First-principles data

crystal, space group, system, theory, remark, substitution energy E_sub [eV]
antarcticite (CaH12O6Cl2), -, "S(O) defect (3-fold site), substituted fraction x = 1/12", r²SCAN+D3(BJ)-ATM, -, 3.22
Zr3GaN2, P6_3/mmc, "C(N) defect, substituted fraction x = 1/12", SOGGA, doubtful: it includes the strain energy of another functional's geometry, 1.91
CoTeBr, Cm, "Cl substituting for Te, 1 in 12", r²SCAN+rVV10, -, -0.58
CrAl5, C2/c, "Mo(Cr) defect, substituted fraction x = 1/6", vdW-DF-cx, doubtful: it includes the strain energy of another functional's geometry, -0.81
MgAgSe2O6, C2/m, "Bi(Se) defect, substituted fraction x = 1/6", DFT (PBEsol), -, 0.99
Pt7In, Fm-3m, "Ga(In) defect, substituted fraction x = 1/8", DFT (r2SCAN), -, -0.11
YCoGa, P31m, "Hg substituting for Ga, 1 in 9", hybrid DFT (HSE06), "doubtful: the cells may differ in a second way, such as a distortion that only some of them made, so their differences needn't come from the stated change", 0.69
La3PdCu3, C2, "Ba substituting for La (12-fold site), 1 in 15", DFT (r2SCAN), -, 0.80
TiNbCo4Al2, P-4m2, "Ta(Nb) defect, substituted fraction x = 1/4", DFT (r2SCAN), -, -0.14
PdAu4Ag4, I4/mmm, "Li(Ag) defect, substituted fraction x = 1/12", PET-OMat-S (machine-learned potential), -, -1.01
KAuBr6, P-1, "Sr(K) defect, substituted fraction x = 1/4", MS-B86bl, doubtful: it includes the strain energy of another functional's geometry, -1.45
HfMoPt4Si6, Pm, "Ge(Si) defect (next to 2 Hf, 2 Mo and 2 Pt), substituted fraction x = 1/12", rev-vdW-DF2, doubtful: it includes the strain energy of another functional's geometry, 0.51
L12 TaCo3, -, "Cr(Ta) defect, substituted fraction x = 1/8", N12, doubtful: it includes the strain energy of another functional's geometry, 1.39
Ti5Te4, I4/m, "Cr(Ti) defect (12-fold site), substituted fraction x = 1/15", SOGGA, doubtful: it includes the strain energy of another functional's geometry, 1.37
beta-HgS, -, "Mn(Hg) defect, substituted fraction x = 1/16", BEEF-vdW, -, -1.34
Au, Im-3m, "Nb(Au) defect, substituted fraction x = 1/32", PET-MAD-S 1.6 (machine-learned potential), -, 0.24
Zr2NbSe6, -, "I(Se) defect (next to 1 Nb and 2 Zr) in a sheet, substituted fraction x = 1/18", DFT (r2SCAN), "doubtful: the cells may differ in a second way, such as a distortion that only some of them made, so their differences needn't come from the stated change", 0.32
MgCd3Hg4Te8, Pm, "Zn(Hg) defect (site 1 of 4), substituted fraction x = 1/8", DFT (r2SCAN), -, -0.66
InGa3As2Sb2, C2, "Ti(In) defect, substituted fraction x = 1/4", hybrid DFT (HSE06), -, 0.24
Cu2HgSiS2Te2, C2, "Pb(Cu) defect, substituted fraction x = 1/8", DFT (PBEsol), doubtful, 0.82
Ca6Mg2O, Fm-3m, "N(O) defect, substituted fraction x = 1/4", MACE-MPA-0 (machine-learned potential), -, 2.94
IrCo6Ni5, Cmmm, "Ru(Co) defect (next to 4 Co, 2 Ir and 6 Ni), substituted fraction x = 1/18", DFT (PBEsol), -, 0.55
KAu2PSe4, I222, "Sb(P) defect, substituted fraction x = 1/4", DFT (r2SCAN), -, 0.08
Ga3N2As, P6_3mc, "Mg(Ga) defect (next to 4 N), substituted fraction x = 1/24", PET-OMat-S (machine-learned potential), -, -1.68
V7Pt, Im-3m, "Cu(Pt) defect, substituted fraction x = 1/4", DFT-LDA, doubtful: it includes the strain energy of another functional's geometry, 2.26
tetradymite-type Sb2SeTe2, -, "Ge(Se) defect, substituted fraction x = 1/7", r²SCAN+D3(BJ), -, 1.89
Nb3In, Pm-3n, "Ta(In) defect, substituted fraction x = 1/8", r²SCAN+SOC, doubtful: it includes the strain energy of another functional's geometry, -0.53
YSc5N6, P4/mmm, "Pb(Sc) defect (site 2 of 3), substituted fraction x = 1/20", DFT (PBEsol), -, 6.74
L12 Pt3In, -, "Sb(Pt) defect, substituted fraction x = 1/24", hybrid DFT (HSE06), -, -0.58
CaCoGa4, P2_1/m, "Al(Co) defect, substituted fraction x = 1/4", WC, doubtful: it includes the strain energy of another functional's geometry, 0.72
ordered Mg0.375Cd0.625Te, Pm, "As(Te) defect (site 4 of 8), substituted fraction x = 1/16", DFT (r2SCAN), -, 1.89
InGaAsSb, P-4m2, "Se(As) defect (next to 4 Ga), substituted fraction x = 1/8", hybrid DFT (HSE06), doubtful: it includes the strain energy of another functional's geometry, 0.20